First-principles data

When Na₂AgPuI₆ (R3) is calculated with r²SCAN+U, the mean Bader basin volume (Na) is 10.4 Å³, the mean Bader basin volume (Ag) is 22.0 Å³, the mean Bader basin volume (Pu) is 23.1 Å³ and the mean Bader basin volume (I) is 52.1 Å³.

We ran r2SCAN on LaRh₂P₂ (P4/nmm) and found that its mean Bader basin volume (La) is 19.5 Å³, its mean Bader basin volume (Rh) is 16.8 Å³ and its mean Bader basin volume (P) is 15.8 Å³.

We ran r²SCAN+U on Fe₃B₇O₁₃I boracite (F4̄3c) and found that its mean Bader basin volume (Fe) is 10.9 Å³, its mean Bader basin volume (B) is 1.2 Å³, its mean Bader basin volume (O) is 11.6 Å³ and its mean Bader basin volume (I) is 35.9 Å³.

When K₂Ag₃Br₈ (C2/m) is calculated with r²SCAN+rVV10, the mean Bader basin volume (K) is 22.3 Å³, the mean Bader basin volume (Ag) is 19.1 Å³ and the mean Bader basin volume (Br) is 37.3 Å³.

When elpasolite K₂NaScF₆ is calculated with r2SCAN, the mean Bader basin volume (K) is 19.7 Å³, the mean Bader basin volume (Na) is 7.3 Å³, the mean Bader basin volume (Sc) is 7.9 Å³ and the mean Bader basin volume (F) is 15.9 Å³.

When V₁₄MoAl (Cmmm) is calculated with r2SCAN, the mean Bader basin volume (V) is 13.2 Å³, the mean Bader basin volume (Mo) is 19.5 Å³ and the mean Bader basin volume (Al) is 14.7 Å³.

When La₂TiPt₄Sn₃ (P4̄m2) is calculated with r2SCAN, the mean Bader basin volume (La) is 22.7 Å³, the mean Bader basin volume (Ti) is 12.0 Å³, the mean Bader basin volume (Pt) is 26.4 Å³ and the mean Bader basin volume (Sn) is 19.7 Å³.

When manganese disilicide (P4/mmm) is calculated with r2SCAN, the mean Bader basin volume (Mn) is 10.8 Å³ and the mean Bader basin volume (Si) is 13.8 Å³.

We ran r2SCAN on MgZn6Al2 (Immm) and found that its mean Bader basin volume (Mg) is 6.3 Å³, its mean Bader basin volume (Zn) is 18.5 Å³ and its mean Bader basin volume (Al) is 12.3 Å³.

We ran r2SCAN on CaIn8 (I4/mmm) and found that its mean Bader basin volume (Ca) is 15.4 Å³ and its mean Bader basin volume (In) is 27.7 Å³.

When YFeCoGe2 (I-4m2) is calculated with r2SCAN, the mean Bader basin volume (Y) is 15.2 Å³, the mean Bader basin volume (Fe) is 13.3 Å³, the mean Bader basin volume (Co) is 14.1 Å³ and the mean Bader basin volume (Ge) is 19.7 Å³.

When Y₅P₄Se (C2/m) is calculated with r2SCAN, the mean Bader basin volume (Y) is 15.2 Å³, the mean Bader basin volume (P) is 31.0 Å³ and the mean Bader basin volume (Se) is 31.4 Å³.

When LaRhCuSi2 (I-4m2) is calculated with r2SCAN, the mean Bader basin volume (La) is 20.3 Å³, the mean Bader basin volume (Rh) is 19.7 Å³, the mean Bader basin volume (Cu) is 13.9 Å³ and the mean Bader basin volume (Si) is 16.5 Å³.

We ran r²SCAN+rVV10 on C₁₈H₁₂ClN₂O₂Rh (P1̄) and found that its mean Bader basin volume (N) is 11.2 Å³, its mean Bader basin volume (H) is 6.7 Å³, its mean Bader basin volume (Rh) is 21.3 Å³, its mean Bader basin volume (C) is 10.9 Å³, its mean Bader basin volume (O) is 20.1 Å³ and its mean Bader basin volume (Cl) is 34.8 Å³.

We ran r2SCAN on Gd₃Cu₃Sb₄ (I4̄3d) and found that its mean Bader basin volume (Gd) is 18.0 Å³, its mean Bader basin volume (Cu) is 15.9 Å³ and its mean Bader basin volume (Sb) is 30.1 Å³.

We ran r2SCAN on CaMg2RuH8 (P-3m1) and found that its mean Bader basin volume (Ca) is 14.0 Å³, its mean Bader basin volume (Mg) is 5.6 Å³, its mean Bader basin volume (Ru) is 17.5 Å³ and its mean Bader basin volume (H) is 8.9 Å³.

When Rb₃IrO₄ (I4/mmm) is calculated with r2SCAN, the mean Bader basin volume (Rb) is 24.7 Å³, the mean Bader basin volume (Ir) is 19.9 Å³ and the mean Bader basin volume (O) is 16.1 Å³.

We ran r2SCAN on LaMgAu₄In₂ (R3̄m) and found that its mean Bader basin volume (La) is 22.0 Å³, its mean Bader basin volume (Mg) is 5.7 Å³, its mean Bader basin volume (Au) is 26.4 Å³ and its mean Bader basin volume (In) is 19.2 Å³.

When Y₂Co₃Ge₅ (Ibam) is calculated with r2SCAN, the mean Bader basin volume (Y) is 14.8 Å³, the mean Bader basin volume (Co) is 14.0 Å³ and the mean Bader basin volume (Ge) is 17.8 Å³.

When Na₃CeSn₂Se₆ (C2/m) is calculated with r²SCAN+rVV10, the mean Bader basin volume (Na) is 9.7 Å³, the mean Bader basin volume (Ce) is 19.8 Å³, the mean Bader basin volume (Sn) is 21.1 Å³ and the mean Bader basin volume (Se) is 36.3 Å³.

When La₄Y₃ScSe₈ (R3̄m) is calculated with r²SCAN+rVV10, the mean Bader basin volume (La) is 23.7 Å³, the mean Bader basin volume (Y) is 15.8 Å³, the mean Bader basin volume (Sc) is 12.2 Å³ and the mean Bader basin volume (Se) is 31.4 Å³.

We ran r2SCAN on ZrCoIn (Pmma) and found that its mean Bader basin volume (Zr) is 15.2 Å³, its mean Bader basin volume (Co) is 16.9 Å³ and its mean Bader basin volume (In) is 21.6 Å³.

We ran r2SCAN on CaGe₂P₂ (P4₂mc) and found that its mean Bader basin volume (Ca) is 15.5 Å³, its mean Bader basin volume (Ge) is 18.9 Å³ and its mean Bader basin volume (P) is 29.2 Å³.

When LiPdF₆ (R3̄) is calculated with r2SCAN, the mean Bader basin volume (Li) is 2.9 Å³, the mean Bader basin volume (Pd) is 9.6 Å³ and the mean Bader basin volume (F) is 13.4 Å³.